1. polar orthorhombic ZrO₂ (space group 29) with cation-site Ba at 6.25% and compensating O vacancies on 3.12% of the O sublattice, stress-free, one quasi-random Zr30Ba2O62 cell: r2SCAN+rVV10 mean Born effective charge of Ba 2.85 e, mean Born effective charge of Zr 5.33 e, mean Born effective charge of O -2.67 e
2. tetragonal (P42/nmc) Hf₀.₅Zr₀.₅O₂:Ba with Ba at a cation-site fraction of 6.25% and compensating V_O at an O-site fraction of 3.12%, clamped to the polar phase's (111) plane at -2% biaxial strain, in its own lowest orientation, one quasi-random Hf15Zr15Ba2O62 cell: r2SCAN+rVV10 (remark: the tetragonal cell is distorted, and is tetragonal only on average) mean Born effective charge of Ba 2.85 e, mean Born effective charge of Hf 5.24 e, mean Born effective charge of Zr 5.28 e, mean Born effective charge of O -2.64 e
3. polar orthorhombic (Pca21) HfO2 with Ba on 6.25% of the cation sites and compensating vacancies on 3.12% of the O sites, stress-free, one quasi-random Hf30Ba2O62 cell: r2SCAN+rVV10 mean Born effective charge of Ba 2.86 e, mean Born effective charge of Hf 5.16 e, mean Born effective charge of O -2.59 e
4. tetragonal (P42/nmc) HfO₂:Ba with Ba at a cation-site fraction of 3.12% and compensating V_O at an O-site fraction of 1.56%, clamped to the polar phase's (111) plane at +3% biaxial strain, in its own lowest orientation, one quasi-random Hf31BaO63 cell: r2SCAN+rVV10 (remark: the tetragonal cell is distorted, and is tetragonal only on average) mean Born effective charge of Ba 2.77 e, mean Born effective charge of Hf 5.14 e, mean Born effective charge of O -2.57 e
5. ZrO₂:Ba (3.12 cat%) in the monoclinic P21/c phase with compensating V_O on 1.56% of sites, clamped to the polar phase's (001) plane at 0% biaxial strain, in its own lowest orientation, one quasi-random Zr31BaO63 cell: r2SCAN+rVV10 mean Born effective charge of Ba 2.90 e, mean Born effective charge of Zr 5.29 e, mean Born effective charge of O -2.65 e